Task: estimate the HSE06@PBE result for monoclinic Y2CdZrO6 (P2_1/c, No. 14) (-1.5% uniaxial strain along [100]).
Answer: theoretical direct band gap 3.550 eV